Computed values

crystal, space group, case, functional, result
Co2CuGe2, #51, -0.8% biaxial strain in the (100) plane, PBE, longest distance from Ge to its first shell of neighbours 2.641 Å; strain normal to the (100) plane 0.590 %
W5Ge3Si7, #42, -, PBE, longest distance from Ge to its first shell of neighbours 2.717 Å
α-GeSe, #62, -, rev-vdW-DF2, longest distance from Ge to its first shell of neighbours 2.613 Å
Ti4Si3Ge, #10, +1% biaxial strain in the (001) plane, PBE, longest distance from Ge to its first shell of neighbours 3.048 Å; strain normal to the (001) plane -0.931 %
ZrGeSi, #15, -3.6% uniaxial strain along [001], PBEsol, longest distance from Ge to its first shell of neighbours 3.484 Å; mean transverse strain 0.777 %
NbTiGe2Si2, #5, +0.8% biaxial strain in the (100) plane, PBE, longest distance from Ge to its first shell of neighbours 3.396 Å; strain normal to the (100) plane -0.340 %
Ti3GeO8, #65, +2.4% biaxial strain in the (010) plane, PBE, longest distance from Ge to its first shell of neighbours 2.026 Å; strain normal to the (010) plane -0.782 %
SnGe3Te4, #12, -3.6% uniaxial strain along [100], r2SCAN, longest distance from Ge to its first shell of neighbours 3.096 Å; mean transverse strain 1.091 %
Ge3Si2C7, #8, +2.4% biaxial strain in the (100) plane, PBE, longest distance from Ge to its first shell of neighbours 2.668 Å; strain normal to the (100) plane 0.321 %
GeSi2, #8, +0.75% biaxial strain in the (001) plane, PBEsol, longest distance from Ge to its first shell of neighbours 2.450 Å; strain normal to the (001) plane -0.541 %
GeSiO4, C2, -0.75% biaxial strain in the (001) plane, PBEsol, longest distance from Ge to its first shell of neighbours 1.773 Å; strain normal to the (001) plane 0.253 %
ZnGePAs, #24, -1% uniaxial strain along [010], PBE, longest distance from Ge to its first shell of neighbours 2.456 Å; mean transverse strain 0.313 %